Computed values

With r2SCAN+rVV10, we obtain for the reaction GaCl3 → GaCl2* + Cl* at a full inhibitor layer of (dimethylamino)trimethylsilane (bound by SiMe3(NMe2) → SiC5H14N* + ½ H2; 2.0 per nm²) on clean Mo(110) surface (slab cell with a surface area of 1.54 nm²) (remark: not checked against measurements; other bonds change too; the inhibitors move aside, over an unknown barrier) an energy of the adsorbed products relative to the separated reactants of -4.48 eV.
Calculations on the reaction P-O + H2O → P-OH + H-O of one molecule with one P-O bond in borophosphosilicate glass with a 3:2:14 molar ratio of boron to phosphorus to silicon (model composition Si28B6P4O75) (for cleavage of an individual 1.58 Å P–O bond chosen for a low-lying transition state, target P bearing 4 O, departing O shared by 1 P and 1 Si, bridging angle 131°) with r2SCAN on r2SCAN+rVV10 geometries (remark: the same calculation in r2SCAN+rVV10 missed its lab check on reaction energies; the glass is a bond-switching model) yield an energy of reaction from the separated gas molecule and glass, negative when energetically favored of -0.49 eV.
With optB88-vdW//r2SCAN+rVV10, we obtain for the reaction [C6H17N2Si]* + Hf(MeCp)2Me(OMe) → Me* + [C6H17N2Si]Hf(MeCp)2(OMe)* (Hf(MeCp)2Me(OMe) = methoxo(methyl)bis(methylcyclopentadienyl)hafnium) at a full inhibitor layer of bis(dimethylamino)dimethylsilane (bound by SiMe2(NMe2)2 → SiC6H17N2* + ½ H2; 1.9 per nm²) on clean Ru(0001) surface (slab cell with a surface area of 1.57 nm²) (remark: not checked against measurements) an energy of the adsorbed products relative to the separated reactants of 0.40 eV.
With r2SCAN+rVV10, we obtain for the reaction BH* → B* + H* (decomposition of an adsorbed fragment; the group's H moves to a surface Ge atom that is bonded to its site) bridging neighbouring atoms of two dimers in one row (Si and Si) on otherwise clean Si0.5Ge0.5(001)-(2×1) strained to the Si lattice constant (−2.0%) (lateral cell area of 2.36 nm²) (remark: not checked against measurements; one random arrangement of the alloy; the reference surface relaxed to a lower form; the surface rearranged as it relaxed) a reaction energy, E(products) − E(reactants) of 0.62 eV.
With r2SCAN+rVV10, we obtain for the reaction O-H* + HfCl4 → O-HfCl3* + HCl at a full inhibitor layer of 2,2,6,6-tetramethyl-3,5-heptanedione (enol) (bound by Hthd + OH* → C11H19O2* + H2O; 1.4 per nm²) on a-SiO2 slab with 4.1 surface OH per nm² (slab cell with a surface area of 1.45 nm²) (remark: not checked against measurements; one patch of a glass that a learned potential made; the reference layer relaxed to a lower form; the slab has a lower form) an energy of the adsorbed products relative to the separated reactants of -0.57 eV and a ΔE_rxn (separated reactants → separated products) of -0.73 eV.
Calculations on the reaction O-[C3H9Si]* + MoCl5 → O-MoCl4* + [C3H9Si]Cl at a full inhibitor layer of (dimethylamino)trimethylsilane (bound by SiMe3(NMe2) + H* → SiC3H9* + C2H7N; 3.9 per nm²) on amorphous Ta2O5 with 4.7 OH per nm² (1.27 nm² cell) with rev-vdW-DF2//r2SCAN+rVV10 (remark: not checked against measurements; one patch of a glass that a learned potential made; other bonds change too; the slab has a lower form) yield an energy of the adsorbed products relative to the separated reactants of 1.65 eV and a ΔE_rxn (separated reactants → separated products) of -0.80 eV.
With rev-vdW-DF2, we obtain for the dissociation of adsorbed CH3CCHCCH2 into adsorbed CH3CCHCCH and H on the Al/Ir-terminated IrAl(110) surface (remark: not checked against measurements) a Δ_rE for separately adsorbed species of -0.34 eV.
With r2SCAN+rVV10//rev-vdW-DF2, we obtain for the CH3C(CH2)CH3* → CH3C(CH)CH3* + H* step on the Al-terminated γ-TiAl(110) slab (remark: not checked against measurements; the slab's lower magnetic state isn't used) a Δ_rE for separately adsorbed species of -0.35 eV.
Calculations on the dissociation of adsorbed CH2CCHCCH2 into adsorbed CH2CCHCCH and H on the Al/Ni-terminated NiAl(110) surface with r2SCAN+rVV10//rev-vdW-DF2 (remark: not checked against measurements) yield a Δ_rE for separately adsorbed species of 0.14 eV.
With optB88-vdW//r2SCAN+rVV10, we obtain for the reaction O-H* + Ru(PhEt)(Et-chd) → O-Ru(PhEt)(Et-chd·H)* (Ru(PhEt)(Et-chd) = (1-ethyl-1,4-cyclohexadiene)(ethylbenzene)ruthenium) on a-TiO2 slab with 4.1 surface OH per nm² (slab cell with a surface area of 1.46 nm²) (remark: not checked against measurements; one patch of a glass that a learned potential made) a reaction energy with the products still adsorbed and the surface annealed, referenced to the separated reactants of -1.81 eV.
With optB88-vdW//rev-vdW-DF2, we obtain for loss of one H atom from adsorbed CH2NH to the surface, forming CHNH* and H*, on Si-terminated NbSi2(10-12) (remark: not checked against measurements) a Δ_rE for separately adsorbed species of -0.05 eV.
Calculations on the reaction IiPr → C9H15N2* + H* (by C-H scission, on the surface's metal atoms; IiPr = 1,3-diisopropylimidazol-2-ylidene) on TiN(100) (clean surface) (slab cell with a surface area of 1.16 nm²) with r2SCAN+rVV10 (remark: not checked against measurements) yield an energy of the adsorbed products relative to the separated reactants of -1.55 eV.
With r2SCAN+rVV10, we obtain for the reaction SiH3* → SiH2* + H* (further dissociation; following SiH4 → SiH3* + H*; the grafted Si is bonded to three W of the surface) on W(110) clean surface (lateral cell area of 1.13 nm²) (remark: not checked against measurements) a reaction energy, E(products) − E(reactants) of -0.43 eV.
With ωB97M-V//r2SCAN+rVV10, we obtain for the reaction O-H* + PH2(tBu) → O-PH2* + isobutane (PH2(tBu) = (tert-butyl)phosphine) on a-Al2O3 slab with 7.2 surface OH per nm² (slab cell with a surface area of 1.11 nm²) (remark: not checked against measurements; one patch of a glass that a learned potential made; other bonds change too; the slab has a lower form) an energy of the adsorbed products relative to the separated reactants of -1.11 eV, a ΔE_rxn (separated reactants → separated products) of -0.65 eV and a gaseous product desorption energy of 0.46 eV.
With RPBE//r2SCAN+rVV10, we obtain for the etch step (*Ge)2(*SiH)SiH + H2O2(g) → (*Ge)2SiH(OH) + *SiH(OH) (H2O2 breaking the Si-Si dimer bond; Ge in place of two of the site's Si neighbours) on H-terminated Si(100)-(2×1), one H per dimer atom (A = 1.18 nm² per surface cell) (remark: not checked against measurements; other bonds change too) a ΔE from the separated reactants to the product of -4.06 eV.
Calculations on the reaction SiMe3(NMe2) → SiMe3* + NMe2* (SiMe3(NMe2) = (dimethylamino)trimethylsilane) on bare CoSi2(111) with the surface stacking sequence Si/Co/Si (slab cell with a surface area of 1.10 nm²) with optB88-vdW//r2SCAN+rVV10 (remark: not checked against measurements) yield an energy of the adsorbed products relative to the separated reactants of -0.60 eV.
Calculations on the etch step ClF3(g) → ClF (on 3 Re) + F (on 1 Re) + F (on 3 Re) (ClF3 breaking its Cl-F bond) on clean Re(0001) surface (A = 1.05 nm² per surface cell) with RPBE//r2SCAN+rVV10 (remark: not checked against measurements) yield a ΔE from the separated reactants to the product of -5.72 eV.
Calculations on the reaction cyclo[CH2CHCHCHCHCH]* → C6H6* + H* on Rh(111) with RPBE//rev-vdW-DF2 (remark: not checked against measurements) yield a Δ_rE for separately adsorbed species of -0.47 eV.
Calculations on the reaction SiFN(CH3)2* → SiN(CH3)2* + F* on Si-terminated tetragonal MoSi2(112) with RPBE//rev-vdW-DF2 (remark: not checked against measurements; the surface itself rearranges) yield a Δ_rE for separately adsorbed species of -0.14 eV.
With RPBE//rev-vdW-DF2, we obtain for the surface step H2* + Cl* → HCl* + H* over Al/Co-terminated CoAl(110) (remark: not checked against measurements) a Δ_rE for separately adsorbed species of 0.42 eV.
Calculations on the splitting of surface-bound BH into adsorbed boron and hydrogen atoms on Ir(211) with r2SCAN+rVV10//rev-vdW-DF2 (remark: not checked against measurements) yield a Δ_rE for separately adsorbed species of -0.62 eV.
With ωB97M-V//r2SCAN+rVV10, we obtain for the reaction O-[C6H11]* + HfCp(NMe2)3 → O-Hf(C5H5)(NMe2)2* + [C6H11]NMe2 (HfCp(NMe2)3 = (cyclopentadienyl)tris(dimethylamido)hafnium) at a full inhibitor layer of 3-hexyne (bound by hexyne + H* → C6H11*; 2.5 per nm²) on a-HfO2 slab with 6.7 surface OH per nm² (slab cell with a surface area of 1.19 nm²) (remark: not checked against measurements; one patch of a glass that a learned potential made) an energy of the adsorbed products relative to the separated reactants of -1.04 eV.
Calculations on splitting of SiH2N(CH3)2* into N(CH3)2* + SiH2* on the mixed nickel/silicon-terminated NiSi(111) surface with RPBE//rev-vdW-DF2 (remark: not checked against measurements) yield a Δ_rE for separately adsorbed species of -0.18 eV.
With rev-vdW-DF2//r2SCAN+rVV10, we obtain for the reaction WF6 → WF5* + F* (opening one of the surface's Si-N bonds) on amorphous Si3N4, surface groups: 4.3 NH2/nm² + 4.3 NH/nm² (slab cell with a surface area of 1.16 nm²) (remark: not checked against measurements; its edge-sharing tetrahedra may be unusually reactive; one patch of a glass that a learned potential made; the slab has a lower form) an energy of the adsorbed products relative to the separated reactants of -1.44 eV.